## Cl/β-Si3N4(10-10) (6.0 adatoms per nm² on the initially bare surface), 1.32 nm² cell
HSE06//r²SCAN+rVV10 results
remark: a rebuilt layer, which a real surface needn't reach
shift of the vacuum level from the unmodified surface (against the potential deep in the slab): 0.08 eV

## OH-terminated a-InGaZnO4 (rearranged) after substitution of F for 6.9 OH per nm², 1.16 nm² cell
rev-vdW-DF2//r²SCAN+rVV10 results
remark: one patch of a glass that a learned potential made
shift of the vacuum level from the unmodified surface (against the potential deep in the slab): 1.71 eV